Calculated properties

DFT-HSE06 predicts that Hf2TaWC4 (I4/mmm, No. 139) has a calculated band-gap energy of 0.00 eV. HISS gives Ta2MoCB2 (Pm, No. 6) a calculated band-gap energy of 0.00 eV.